{"formula": "Ni2ZrSnO6", "sg": "R3, rhombohedral", "case": "FM", "xc": "GGA-PBEsol", "largest atomic spin magnetic moment [μ_B]": 1.572}
{"formula": "Mg2MnCdSeTe3", "sg": "Pm", "case": "on the lattice of Mg2CdHgSeTe3", "xc": "rSCAN", "largest atomic spin magnetic moment [μ_B]": 4.431}
{"formula": "VO2", "sg": "P2_1/c, monoclinic", "xc": "HSE06 hybrid DFT", "largest atomic spin magnetic moment [μ_B]": 1.046}
{"formula": "KMn2Br7", "sg": "Cmmm, orthorhombic", "xc": "r2SCAN+rVV10", "remark": "not the ground state", "largest atomic spin magnetic moment [μ_B]": 3.910}